Simulation summary

PbCuAu2Te4 [I-42m, No. 121]; optB88-vdW; density of states within about 0.2 eV of the Fermi energy: 0.556 states/eV per atom
Bi2FePdSr [F222, No. 22]; PBEsol; volume: 24.9 Å^3/atom
ordered HgSe0.125Te0.875 [Pmm2, No. 25], -1.2% isotropic strain within the (001) plane; PBEsol; volume: 33.6 Å^3/atom
ordered Cd0.75Hg0.25S [R3m, No. 160], +2% isotropic strain within the (11-20) plane; PBEsol; computed minimum vertical band gap: 0.307 eV